Simulation summary

Calculations on the (11-20) surface of TaNbC2 (space group #160) (6.2 Å thick film) with PET-OMAD-S (machine-learned potential) yield a γ_surf of 3.2 J/m². With PET-OMAD-S (machine-learned potential), we obtain for the (110) surface of Ta2Ru (space group #123) (9.0 Å thick film) a γ_surf of 2.6 J/m². With HISS+SOC, we obtain for the (110) surface of Cs2Ga2As2O (space group #12) (11.4 Å thick film) (remark: doubtful: it includes the strain energy of another functional's geometry) a γ_surf of 0.3 J/m². Calculations on the (100) surface of V7Ge (space group I4/mmm) (10.5 Å film) with DFT (r2SCAN) yield a γ_surf of 2.5 J/m². With DFT (r2SCAN), we obtain for the (100) surface of MnPdP (space group #129) (7.3 Å thick film) a γ_surf of 1.1 J/m². Calculations on the (11-20) surface of Hf2GaN (space group #160) (7.9 Å thick film) with PET-MAD-S 1.6 (machine-learned potential) yield a γ_surf of 2.1 J/m². With SevenNet-0 (machine-learned potential), we obtain for the (001) surface of Rh8Co (space group #139) (7.5 Å thick film) (remark: not the ground state) a γ_surf of 1.9 J/m². Calculations on the (11-20) surface of CuAlF6 (space group #148) (9.7 Å thick film) with SevenNet-l3i5 (machine-learned potential) yield a γ_surf of 0.4 J/m². Calculations on the (010) surface of CrCo5 (space group #8) (7.4 Å thick film) with MEAM (force field) yield a γ_surf of 2.0 J/m². Calculations on the (11-20) surface of LaYCu2O4 (space group #164) (7.3 Å thick film) with vdW-DF3-opt2 (remark: doubtful: it includes the strain energy of another functional's geometry) yield a γ_surf of 0.9 J/m². With N12, we obtain for the (110) surface of MgHgTe2 (space group #122) (6.8 Å thick film) a γ_surf of 0.2 J/m². With hybrid DFT (HSE06), we obtain for the (10-10) surface of Hf2NiAsP (space group #194) (9.8 Å thick film) (remark: doubtful: it includes the strain energy of another functional's geometry) a γ_surf of 2.0 J/m². Calculations on the (10-10) surface of Zr6PdSe2 (space group #189) (6.4 Å thick film) with PET-MAD-S 1.6 (machine-learned potential) yield a γ_surf of 1.3 J/m². Calculations on the (100) surface of Ta3Mo5 (space group #107) (4.5 Å thick film) with PET-OMAD-S (machine-learned potential) yield a γ_surf of 2.8 J/m². With hybrid DFT (HSE06), we obtain for the (10-11) surface of Pd2CuIn4 (space group #166) (10.9 Å thick film) (remark: doubtful: it includes the strain energy of another functional's geometry) a γ_surf of 0.7 J/m². Calculations on the (101) surface of Zr2Nb2Pd (space group #139) (9.8 Å thick film) with MACE-MPA-0 (machine-learned potential) yield a γ_surf of 2.0 J/m². Calculations on the (010) surface of Au2Ag3 (space group #43) (10.5 Å thick film) with EAM (force field) (remark: doubtful: the cells may differ in a second way, such as a distortion that only some of them made, so their differences needn't come from the stated change) yield a γ_surf of 1.0 J/m². With N12-SX, we obtain for the (100) surface of Ag2ClBr (space group #42) (11.2 Å thick film) (remark: doubtful: it includes the strain energy of another functional's geometry) a γ_surf of 0.1 J/m². With DFT (r2SCAN), we obtain for the (010) surface of Cu2HfS3 (space group P21/m) (5.5 Å film) a γ_surf of 0.7 J/m². With DFT (PBEsol), we obtain for the (100) surface of HfNi2Si2 (space group I4/mmm) (5.6 Å film) a γ_surf of 2.5 J/m². With hybrid DFT (HSE06), we obtain for the (110) surface of Ti4TaRu5 (space group P4/mmm) (4.3 Å film) (remark: doubtful: it includes the strain energy of another functional's geometry) a γ_surf of 2.7 J/m². Calculations on the (10-10) surface of Ti3Cu4Si2 (space group #189) (20.9 Å thick film) with AM05 (remark: doubtful: it includes the strain energy of another functional's geometry) yield a γ_surf of 2.6 J/m². With PET-OMAD-S (machine-learned potential), we obtain for the (11-20) surface of molybdenum(III) oxide (Mo2O3) (space group #167) (9.3 Å thick film) a γ_surf of 1.7 J/m². With hybrid DFT (HSE06), we obtain for the (001) surface of MgNi4As2 (space group #136) (9.1 Å thick film) (remark: doubtful: it includes the strain energy of another functional's geometry) a γ_surf of 1.5 J/m².